Computed values

## amorphous SiO2 with 4.1 OH per nm², reaction O-H* + Ru(EtCp)(dmpd) → O-Ru(EtCp)* + Hdmpd (Ru(EtCp)(dmpd) = (2,4-dimethylpentadienyl)(ethylcyclopentadienyl)ruthenium) at a full inhibitor layer of (dimethylamino)trimethylsilane (bound by SiMe3(NMe2) + H* → SiC3H9* + C2H7N; 2.8 per nm²), 1.45 nm² cell
HSE06-D3(BJ)//r2SCAN+rVV10 results
remark: not checked against measurements; one patch of a glass that a learned potential made; the slab has a lower form
reaction energy (from the separated reactants to the adsorbed products): 1.76 eV
reaction energy (from the separated reactants to the separated products): 1.43 eV

## CH3CH2C(O)CCHC* + O* → CH3CHC(O)CCHC* + OH* on Mo(110)
rev-vdW-DF2 results
remark: not checked against measurements
reaction energy (each species adsorbed separately): 0.92 eV

## reaction Ta((CH3)3CN)(N(CH3)2)2(NH3)* → Ta((CH3)3CN)(N(CH3)2)(NH3)* + N(CH3)2* on N-terminated ε-TaN(10-11)
r2SCAN+rVV10//rev-vdW-DF2 results
remark: this method puts whole depositions too far uphill
reaction energy (each species adsorbed separately): -1.01 eV

## CH3O* → HCHO* + H* on the Al-terminated RuAl(100) surface
rev-vdW-DF2 results
remark: not checked against measurements
reaction energy (each species adsorbed separately): 0.60 eV

## the reaction NiCl* + H* → Ni* + HCl* on Al/Ni-terminated NiAl(110)
r2SCAN+rVV10//rev-vdW-DF2 results
remark: this method puts whole depositions too far uphill
reaction energy (each species adsorbed separately): 1.80 eV

## the reaction SiH2I2* → SiH2I* + I* on Si-terminated C49-TiSi2(021) (axes a < c < b)
rev-vdW-DF2 results
remark: not checked against measurements
reaction energy (each species adsorbed separately): -1.62 eV

## bond scission of adsorbed SiI2N(CH3)2 that gives N(CH3)2* and SiI2* on the Si-terminated (10-12) surface of NbSi2
rev-vdW-DF2 results
remark: not checked against measurements; the surface itself rearranges
reaction energy (each species adsorbed separately): -0.19 eV

## amorphous WO3 with an OH density of 4.1 nm⁻², as a model of native W oxide, reaction O-H* + RuCpEt(CO)2 → O-Ru(C5H5)(CO)2* + C2H6 (RuCpEt(CO)2 = dicarbonyl(cyclopentadienyl)(ethyl)ruthenium), in-plane cell area 1.46 nm²
rev-vdW-DF2//r2SCAN+rVV10 results
remark: not checked against measurements; one patch of a glass that a learned potential made
reaction energy (from the separated reactants to the adsorbed products): -1.65 eV
reaction energy (from the separated reactants to the separated products): -1.39 eV
desorption energy of the gaseous product: 0.26 eV